According to r2SCAN+rVV10, Zr2AlSe6 [P1] has a computed band gap of 0.00 eV.